Simulation summary

monoclinic KTcO3 (space group P2_1/m, monoclinic) was studied in HISS, where its me* equals 1.88 m_0.
Within mTASK, a two-dimensional (2D) nanosheet of monoclinic HfSSe (space group C2/m, monoclinic) (1L) is found to have a me* of 0.39 m_0.
A two-dimensional (2D) nanosheet of monoclinic ordered Hf0.5Zr0.5SSe (space group C2/m, monoclinic) (2 layers thick) was studied in r2SCAN+rVV10 (remark: doubtful: the result may have an error that comes from the set-up or the analysis), where its me* equals 0.46 m_0.
Na3BaSr2AsSb2 (space group Amm2) was studied in r2SCAN meta-GGA, where its me* equals 0.29 m_0.
A two-dimensional (2D) nanosheet of monoclinic AsS2 (space group C2, monoclinic) (1L) was studied in rVV10, where its me* equals 0.75 m_0.
Al4SeS3Cl4 (space group P3m1) was studied in r2SCAN+D3(BJ), where its me* equals 0.48 m_0.
monoclinic ordered MoSSe0.5Te0.5 (space group C2/m, monoclinic) was studied in DFT-LDA, where its me* equals 0.78 m_0.
Tl2TaNbO2Br8 (space group P1) was studied in r2SCAN+rVV10 (remark: doubtful), where its me* equals 0.99 m_0.